{"compound": "tetragonal Al₃Ru₂", "space_group": "I4/mmm", "method": "r²SCAN", "average Bader atomic charge, Ru [e]": -2.96, "average Bader atomic charge, Al [e]": 1.98}
{"compound": "bare (1̄11)-oriented monoclinic HfO₂ surface", "system": "one impact of a neutral 5 eV H atom, incidence along the surface normal, lateral distance 0.80 Å to the O atom 1.2 Å below the top and 1.59 Å to the Hf atom 1.2 Å below the top, slab temperature 0 K, at peak projectile force", "method": "r²SCAN", "remark": "not checked against measurements; one trajectory, not a mean", "E_pot − E_pot(slab at rest, projectile at ∞) [eV]": 4.12}
{"compound": "HCOOH* dissociation to COOH* + H* on C₂H₅/Ru(101̄5) with 5.9 C₂H₅ species/nm²", "system": "supercell area of 1.35 nm²", "method": "harmonic transition-state theory on optB88-vdW//rev-vdW-DF2", "remark": "the same calculation in rev-vdW-DF2 missed its lab check on clean surfaces' barriers; the layer rearranges into a lower form than its reference; the layer rearranges into a higher form than its reference, and a lower one may exist; the layer has a lower arrangement that the search missed; the search may have missed a lower arrangement of the layer", "log10 of the site-normalized backward rate constant in s⁻¹ at unit coverages, 300 °C": 0.2}
{"compound": "Si2N2O", "space_group": "Cmc21", "system": "Al on Si's site next to O on N's site, in its lowest form at each charge", "method": "HSE", "remark": "the supercell may bias an open shell's anisotropy; a charge isn't stable at this strain; not checked against measurements", "ΔE_form (+2% biaxial strain, (001) plane, q = +1, EF at VBM) [meV]": -103}